At the rVV10 level, At2Cd [R-3m, rhombohedral] shows a CBM effective mass of 0.10 mₑ.
At the DFT-r2SCAN level, AlAs2Ga2InSb2 [Pm, monoclinic] shows a CBM effective mass of 0.06 mₑ.
According to HLE17, Cs2MgI3Cl [Immm] has a CBM effective mass of 0.56 mₑ.
At the DFT-r2SCAN level, Pb6STe5 [P-3m1, trigonal] (remark: doubtful) shows a CBM effective mass of 0.19 mₑ.
At the DFT-r2SCAN level, ZrHf2O6 [Cm] (remark: doubtful) shows a CBM effective mass of 2.36 mₑ.
According to optB86b-vdW+SOC, H4La2Te [R-3m, rhombohedral] (remark: doubtful) has a CBM effective mass of 0.77 mₑ.
At the DFT-HSE06 level, Ag4S3SeSn2Te2 [P1, triclinic] shows a CBM effective mass of 0.13 mₑ.
At the HSE06+D3(BJ) level, ordered WS1.2Se0.8 [Cm, monoclinic] (remark: doubtful) shows a CBM effective mass of 0.53 mₑ.